DFT results

compound	system	theory	remark	result
cleavage of the In–O bond by HCl in water for the InCl2(H2O)-OIn(OH)2(H2O) cluster model of In2O3	via initial addition of the incoming ligand to the metal, 1 M etchant as a preformed complex, 3 added explicit waters	LC-ωPBE-D3(BJ)/SMD//B3LYP-D4	this method missed its lab check; the metal has fewer neighbors than in many solids, so may react far more easily than its film; the metal may hold too few waters; ωB97M-V's barriers on metals are below measured ones; forms with a further bridge, which can be much lower, were left out	ΔG‡ at 25 °C (maximum rise in G from the reactants or any prior minimum) 39.0 kJ mol⁻¹; base-10 logarithm of the per-bond Eyring rate in s⁻¹ at 25 °C and a pre-associated etchant concentration of 1 mol L⁻¹ 6.0
OH⁻-mediated Si–O bond scission in the SiO2 model cluster Si(OSiH3)F2-OSiH3 in water	6 additional explicit H₂O, etchant at 1 mol L⁻¹, alternative pathway (associative) rather than the lowest found	ωB97M-V/C-PCM//B3LYP-D4	this method missed its lab check	ΔG‡ at 25 °C (maximum rise in G from the reactants or any prior minimum) 65.6 kJ mol⁻¹
cleavage of the Zr–O bond by H3PO4 in water for the Zr(OH)3-OZr(OH)3 cluster model of ZrO2	1 further explicit water, etchant at 1 mol/L, an alternative to the lowest path found, a path on which the metal first binds the new group	LC-ωPBE-D3(BJ)/SMD//B3LYP-D4	this method missed its lab check; the metal has fewer neighbors than in many solids, so may react far more easily than its film; the metal may hold too few waters; ωB97M-V's barriers on metals are below measured ones; forms with a further bridge, which can be much lower, were left out	ΔG‡ at 25 °C (maximum rise in G from the reactants or any prior minimum) 52.4 kJ mol⁻¹
cleavage of the Ti–O bond by HF in water for the Ti(OH)3-OTi(OH)3 cluster model of TiO2	1 further explicit water, etchant at 1 mol/L, an alternative to the lowest path found, a path on which the metal first binds the new group	PBE0-D3(BJ)/SMD//B3LYP-D4	this method missed its lab check; the metal has fewer neighbors than in many solids, so may react far more easily than its film; the metal may hold too few waters; ωB97M-V's barriers on metals are below measured ones; forms with a further bridge, which can be much lower, were left out	ΔG‡ at 25 °C (maximum rise in G from the reactants or any prior minimum) 46.2 kJ mol⁻¹
aqueous-phase Si–N bond scission in the SiCN cluster model Si(CH3)3-NHSiH3 by HO2⁻ without O–O cleavage in the anion	3 more waters included explicitly, 1 mol dm⁻³ etchant, proceeds directly with no adduct	ωB97M-V/SMD//B3LYP-D4	this method missed its lab check; ωB97M-V's Si-N barriers are far below those from measured etch rates	ΔG‡ at 25 °C (maximum rise in G from the reactants or any prior minimum) 81.7 kJ mol⁻¹; per-bond log10 TST rate (rate in s⁻¹) for 1 M etchant at T = 25 °C -1.5; log k_2 (Eyring, per bond, k_2 in M⁻¹ s⁻¹, 25 °C, infinite dilution) -1.5
the aqueous cleavage of the Si-O bond of Si(OSiH3)2(O⁻)-OSiH3 (a cluster model of SiO2 in an alkali) by water	3 further explicit waters, in pure water, associative path	PBE0-D3(BJ)/SMD//B3LYP-D4	this method missed its lab check	ΔG‡ at 25 °C (maximum rise in G from the reactants or any prior minimum) 77.6 kJ mol⁻¹; lg(k/s⁻¹) per bond from Eyring theory in pure H2O at 25 °C -0.8
H3PO4-promoted aqueous-phase hydrolysis of the Ge-Si linkage in the GeH2(OH)-SiH3 cluster representing SiGe	3 more waters included explicitly, 1 mol dm⁻³ etchant, proceeds directly with no adduct	ωB97M-V/SMD//B3LYP-D4	this method missed its lab check; ωB97M-V's barriers for Ge and SiGe are far above those from measured etch rates	ΔG‡ at 25 °C (maximum rise in G from the reactants or any prior minimum) 171.8 kJ mol⁻¹; per-bond log10 TST rate (rate in s⁻¹) for 1 M etchant at T = 25 °C -17.3; log k_2 (Eyring, per bond, k_2 in M⁻¹ s⁻¹, 25 °C, infinite dilution) -17.3
cleavage of the Si–O bond by HF in water for the Si(OH)2F-OSi(OH)3 cluster model of SiO2	no extra explicit H2O, [etchant] = 1 M, alternative associative pathway, not the lowest found	ωB97M-V/C-PCM//B3LYP-D4	this method missed its lab check	ΔG‡ at 25 °C (maximum rise in G from the reactants or any prior minimum) 104.7 kJ mol⁻¹